bare Si(100), with buckled dimers (p(2×2)) versus amorphous Al2O3 with 7.2 OH per nm², initial uptake of GeH4 with no inhibitor, precursor at 10 Pa / transition-state theory on r2SCAN+rVV10 (no better than guessing on published processes) (remark: this method missed its lab check on sticking probabilities; first steps on ideal surfaces, not a film's selectivity; one patch of a glass that a learned potential made; the limits are for a further step that takes 1 s or no time; the slab has a lower form; this approach missed its lab check on selectivity; uptake on Al2O3 is rough; uptake on bare Si may be too low) / log10(uptake rate on bare Si / uptake rate on Al2O3) at 400 °C (lower bound): 7.4 / log10(uptake rate on bare Si / uptake rate on Al2O3) at 500 °C (lower bound): 6.4 / log10(uptake rate on bare Si / uptake rate on Al2O3) at 600 °C (lower bound): 5.2 / log₁₀ of the bare Si to Al2O3 uptake-rate ratio at 400 °C (upper limit): 11.1 / log₁₀ of the bare Si to Al2O3 uptake-rate ratio at 500 °C (upper limit): 9.8 / log₁₀ of the bare Si to Al2O3 uptake-rate ratio at 600 °C (upper limit): 8.5